1. decomposition of surface-bound MoO(C₆H₆) to surface-bound Mo(C₆H₆) and O on Mo(110) already carrying 10.7 O adatoms per nm², slab cell with a surface area of 1.12 nm²: RPBE//rev-vdW-DF2 (remark: the layer has a lower arrangement that the search missed; the barrier may be far too high, as the path may not begin at the reactant's lowest pose; the layer rearranges into a higher form than its reference, and a lower one may exist; only an estimate, as no saddle converged; it binds differently on the clean surface) energy of the transition state less that on the clean surface, both relative to the gas 1.79 eV
2. the reaction Ru(acac)2(CO)2* → Ru(CH3C(O)CHC(CH2)O)(acac)(CO)2* + H* on Ru(0001) precovered with 12.6 Si per nm², 1.59 nm² cell, acac: acetylacetonate: r2SCAN+rVV10//rev-vdW-DF2 (remark: the same calculation in rev-vdW-DF2 missed its lab check on clean surfaces' barriers; the layer has a lower arrangement that the search missed; the barrier may be far too high, as the path may not begin at the reactant's lowest pose; the surface itself rearranges; the layer rearranges into a lower form than its reference; the search may have missed a lower arrangement of the layer; only an estimate, as no saddle converged; it binds differently on the clean surface) energy of the transition state less that on the clean surface, both relative to the gas 3.12 eV
3. decomposition of adsorbed CHC(C)O to adsorbed CCO and adsorbed CH on Rh(211) with 16.9 preadsorbed O atoms per nm², slab cell with a surface area of 1.07 nm²: r2SCAN+rVV10//rev-vdW-DF2 (remark: the same calculation in rev-vdW-DF2 missed its lab check on clean surfaces' barriers; the layer has a lower arrangement that the search missed; the surface itself rearranges; the energy of spin polarization is rev-vdW-DF2's; the layer rearranges into a higher form than its reference, and a lower one may exist; may include a further rebuilding of the surface; the layer is metastable; the slab's lower magnetic state isn't used) energy of the transition state less that on the clean surface, both relative to the gas 1.79 eV